Calculated properties

crystal & space group & case & functional & remark & principal ²⁹Si hyperfine value (smallest in size) [MHz] & principal ²⁹Si hyperfine value (middle in size) [MHz] & principal ²⁹Si hyperfine value (largest in size) [MHz] \\
\hline
diamond cubic elemental silicon & - & complex of a substitutional aluminum dopant and a substitutional selenium dopant (Al$_\text{Si}$–Se$_\text{Si}$), charge 0, spin 1/2, about C3v symmetry, nucleus: Si with 4 Si at 2.36 Å, 4.5 Å from the atom with the most spin, mean of 3 alike & HSE06 & probably depends on the cell's size; the isotropic part lacks core polarization & -8.57 & -8.73 & -8.80 \\
4H-carborundum & P6$_{3}$mc & complex of silicon-site scandium and a silicon-on-carbon antisite defect (Sc$_\text{Si}$–Si$_\text{C}$), 4H polytype, charge 0, spin 1/2, on the quasi-cubic site of C and the quasi-cubic site of Si, about C3v symmetry, nucleus: Si with 3 Si at 2.17 to 2.18 Å and 1 Sc at 2.53 Å, part of the defect and with the most spin & HSE06 & the isotropic part lacks core polarization & -66.8 & -66.8 & -266 \\